Q: What does LDA give for a neutral tellurium-on-bismuth antisite defect in bismuth oxytelluride (Bi2O2Te) [I4/mmm] (25-site supercell)?
A: The average nearest-neighbor outward relaxation at the defect site is -0.119 angstrom and the max. displacement of host atoms is 0.124 angstrom.

Task: estimate the PBE result for a neutral vacancy on the oxygen sublattice in calcia (CaO) [I4/mmm] (biaxial ε∥ = +3% on (001), 32 atoms/cell).
Answer: average nearest-neighbor outward relaxation at the defect site 0.064 angstrom and max. displacement of host atoms 0.077 angstrom

Task: estimate the r2SCAN result for a neutral tin-on-hafnium antisite defect in Hf2CSn MAX phase (32-site supercell).
Answer: average nearest-neighbor outward relaxation at the defect site 0.077 angstrom and max. displacement of host atoms 0.086 angstrom

Q: What does LDA give for a neutral vacancy on the hafnium sublattice (site 2 of 2) in Hf2ZrCN2 [Imm2] (biaxial ε∥ = -1%, (001) plane in the ordered lattice's basis, cell size 30 atoms)?
A: The average nearest-neighbor outward relaxation at the defect site is 0.109 angstrom and the max. displacement of host atoms is 0.127 angstrom.

Q: What does PBE give for a neutral vacancy on the copper sublattice in hexagonal delafossite ScCuO2 (32-site supercell)?
A: The average nearest-neighbor outward relaxation at the defect site is 0.102 angstrom and the max. displacement of host atoms is 0.102 angstrom.

Q: What does PBEsol give for a neutral vacancy on the ruthenium sublattice (site 2 of 2) in Ru2Si [Pnma] (24-site supercell)?
A: The average nearest-neighbor outward relaxation at the defect site is -0.051 angstrom and the max. displacement of host atoms is 0.234 angstrom.

Q: What does PBE give for a neutral Si-on-Ge antisite in Si4GeC3 [P-43m] (32-atom cell)?
A: The average nearest-neighbor outward relaxation at the defect site is -0.022 angstrom and the max. displacement of host atoms is 0.022 angstrom.

Q: What does rev-vdW-DF2 give for a neutral Se vacancy in Mo2SeTe3 [P3m1] (24-atom cell)?
A: The average nearest-neighbor outward relaxation at the defect site is -0.026 angstrom and the max. displacement of host atoms is 0.035 angstrom.

Task: estimate the PBE result for a neutral O vacancy (site 2 of 4) in Ga2SiO5 [Pnma] (32-atom cell).
Answer: average nearest-neighbor outward relaxation at the defect site -0.348 angstrom and max. displacement of host atoms 0.507 angstrom

Task: estimate the PBE+D3(BJ) result for a neutral vacancy on the selenium sublattice in WMoS3Se [Cm] (36-site supercell).
Answer: average nearest-neighbor outward relaxation at the defect site -0.024 angstrom and max. displacement of host atoms 0.096 angstrom

Task: estimate the r2SCAN result for a neutral vacancy on the tantalum sublattice in TiTaSi2 [P-6m2] (36-site supercell).
Answer: average nearest-neighbor outward relaxation at the defect site -0.100 angstrom and max. displacement of host atoms 0.160 angstrom

Task: estimate the r2SCAN result for a neutral germanium-on-selenium antisite defect in ThGeSe [I4/mmm] (30-site supercell).
Answer: average nearest-neighbor outward relaxation at the defect site 0.022 angstrom and max. displacement of host atoms 0.043 angstrom

Q: What does PBE give for a neutral silver-on-platinum antisite defect in PtAgCu3 [R3m] (35-site supercell)?
A: The average nearest-neighbor outward relaxation at the defect site is 0.017 angstrom and the max. displacement of host atoms is 0.028 angstrom.

Task: estimate the PBE+D3(BJ) result for a neutral Se vacancy in β-InSe [P63/mmc] (under +1.5% of biaxial strain in the (0001) plane, 32-atom cell).
Answer: average nearest-neighbor outward relaxation at the defect site -0.257 angstrom and max. displacement of host atoms 0.259 angstrom

Q: What does PBE give for a neutral Mg vacancy in CsCl-type MgRh [Pm-3m] (32-atom cell)?
A: The average nearest-neighbor outward relaxation at the defect site is -0.114 angstrom and the max. displacement of host atoms is 0.114 angstrom.

Q: What does PBEsol give for a neutral vacancy on the silver sublattice in Au2Ag [P-3m1] (27-site supercell)?
A: The average nearest-neighbor outward relaxation at the defect site is -0.038 angstrom and the max. displacement of host atoms is 0.040 angstrom.